r²SCAN run on Ta₂Mo₂C₃ [C2/m], (010) face, 6.2 Å film finished: work function = 3.89 eV
r2SCAN+SOC run on CrAl₄ [I4/m], (110) face, 9.1 Å film (remark: doubtful) finished: work function = 4.09 eV
PBEsol run on SrLa₄ [I4/mmm], (101) face, 11.0 Å film finished: work function = 2.87 eV
HSE06 run on Ta₃Nb₄Mn [P4/mmm], (110) face, 9.1 Å film (remark: doubtful: the cells may be in different spin or electronic states, so their differences needn't come from the stated change) finished: work function = 4.70 eV
r2SCAN+rVV10 run on MnCoCdSi [P4mm], (110) face, 3.9 Å film (remark: doubtful) finished: work function = 4.64 eV
r²SCAN run on Mg₄PtSi₂ [R3̄m], (112̄0) face, 4.4 Å film finished: work function = 3.60 eV
MS-B86bl run on Pd2Au4In3 [C2/c], (001) surface, 10.2 Å film finished: work function = 4.53 eV
r²SCAN run on Rh₃In₄ [R3̄m], (0001) face, 7.2 Å film finished: work function = 4.23 eV
HSE06 run on Hf4RhPd [Cmmm], (010) surface, 10.5 Å film finished: work function = 4.25 eV
r²SCAN run on Ir₂NiGe₄ [C2/m], (110) face, 10.1 Å film finished: work function = 4.80 eV
r²SCAN run on TiWN [I4₁md], (110) face, 6.0 Å film finished: work function = 3.61 eV
r²SCAN run on PtCu₂ [P3̄m1], (101̄0) face, 6.9 Å film finished: work function = 4.98 eV
rev-vdW-DF2 run on Sc₂PdSi₂, (100)-cut slab, about 13 Å thick (on the ordered crystal's own axes), with Mg for the outermost Sc finished: work function = 4.16 eV
PBEsol+SOC run on TiAgIn [C2/m], (100) face, 14.3 Å film (remark: doubtful) finished: work function = 4.11 eV
r2SCAN+rVV10+SOC run on HfSeTe [Pm], sheet, 1 layer finished: work function = 4.89 eV
r²SCAN run on Ta₇V₆ [R3̄m], (101̄1) face, 8.6 Å film finished: work function = 4.09 eV